LAK on r2SCAN geometries predicts that an O atom (neighbours In at 2.10 Å (which has 6 O), In at 2.16 Å (5 O), In at 2.17 Å (6 O); 3.9 Å from the defect) at an O vacancy holding one H (charge -1; as H on metal; the missing O was bonded to 1 In and 3 Zn; nearest metals Zn at 1.9 Å, Zn at 2.1 Å, In at 2.3 Å, Zn at 2.4 Å and Zn at 2.8 Å) in amorphous In-Zn oxide (In:Zn = 1:2) (remark: such values missed their lab check; a learned potential made the glass; it may ionize in a larger cell; metals trap two of the electrons, and in HSE06 such forms are almost never as stable as charge +1; the sign means little, as η is near 1) has a quadrupole coupling C_Q of ¹⁷O of -3.29 MHz and a field-gradient asymmetry η of 0.91.

RPBE//rev-vdW-DF2 gives the reaction cyclo[CH2CH2CHCHCH2CHCHCH]* + O* → cyclo[CH2CHCHCH2CHCHCHCH]* + OH* on Rh(100) (remark: not checked against measurements) a reaction energy (each species adsorbed separately) of -0.57 eV.